AlIn3N2PAs (space group Pm)
functional: r²SCAN
average bond length from In to its 2 closest atoms: 2.234 angstrom
average bond length from Al to its 2 closest atoms: 2.030 angstrom

monoclinic In$_2$Al$_2$N$_3$As (space group Pm, No. 6)
functional: r²SCAN
average bond length from In to its 2 closest atoms: 2.153 angstrom